Calculated properties

crystal & space group & system & theory & remark & Ga 2p core-level shift (CLS) referenced to the ideal bulk crystal [eV] \\
\hline
monoclinic ZnGaInO4 & P2/m & defect pair of a H interstitial defect and an O monovacancy, Ga and Zn ordered in rows, charge +1, on the O site with 2 Ga at 1.88 to 2.15 Å and 2 Zn at 1.97 Å, atom: Ga with 1 H at 1.77 Å and 4 O at 1.89 to 2.09 Å, 1.8 Å from the defect & HSE06 ΔSCF on r2SCAN geometries & such values missed their lab check, which had only other elements & 0.63 \\